Calculated properties

Rh4Zn3Sb [I4/mmm], neutral Zn-on-Sb antisite, 32-atom cell / PBEsol / electronic DOS in a window of about ±0.4 eV centered on the Fermi energy: 0.328 states/eV per atom
Sn2Al3RhLa3 [P31m, No. 157], substitutional antimony on the tin site, substitution level 1/6 / rev-vdW-DF2 / electronic DOS in a window of about ±0.4 eV centered on the Fermi energy: 0.472 states/eV per atom
Co3Ni4 [I4/mmm], Ag substituting for Ni (site 2 of 2), 12.5% Ag / PBEsol / electronic DOS in a window of about ±0.4 eV centered on the Fermi energy: 1.160 states/eV per atom / spin polarization near EF: -65.10 % / net spin magnetization integrated over the cell: 14.23 Bohr magnetons / largest local magnetic moment (spin contribution): 1.740 Bohr magnetons
infinite-layer SrCuO2 [P4/mmm] / HSE06 / electronic DOS in a window of about ±0.4 eV centered on the Fermi energy: 0.143 states/eV per atom
Sr3In8Sn3 [C2/m] / PBEsol / electronic DOS in a window of about ±0.4 eV centered on the Fermi energy: 0.401 states/eV per atom
V3C [Pmmn, No. 59], neutral missing vanadium atom (15-fold site), 32-atom host supercell / HSE06 / electronic DOS in a window of about ±0.4 eV centered on the Fermi energy: 0.452 states/eV per atom
PuOF [P4/nmm, No. 129], substitutional nitrogen on the oxygen site, substitution level 1/8 / PBEsol (remark: doubtful) / electronic DOS in a window of about ±0.4 eV centered on the Fermi energy: 1.549 states/eV per atom / spin polarization near EF: 100 %
InZnAuSc [F-43m, No. 216] / HISS / electronic DOS in a window of about ±0.4 eV centered on the Fermi energy: 0.262 states/eV per atom